r2SCAN gives BaVS3 (space group P21/c) a magnetic moment of 0.40 μB per atom.
r2SCAN gives ThCr2Si2-type Ru₂BaAs₂ (space group I4/mmm) a formation energy of -0.81 eV per atom.
PBE predicts that Ni₅Sc (space group P6/mmm) has a largest atomic moment of 0.39 μB, a magnetisation of 0.22 T, a size of the spin polarisation at Fermi level of 33 % and a lead of parallel spins over the best other order of 6 meV per magnetic atom.
r2SCAN gives NiPa₂SbP (space group P6₃/mmc) a formation energy of -0.92 eV per atom.
r²SCAN+rVV10 gives MnBi₂Te₃I₂ (space group R3̄m) a calculated least direct gap of 1.48 eV.
HSE06 predicts that AlBe₂CuSe₄ (space group Pc) has a magnetic moment of 0.00 μB per atom.
r2SCAN gives B3AsO6 (space group C2) a shear modulus of 39 GPa and a Young's modulus of 96 GPa.
r2SCAN predicts that SmCsSe₂ (space group P6₃/mmc) (remark: 4f moments left out) has a magnetic moment of 0.00 μB per atom.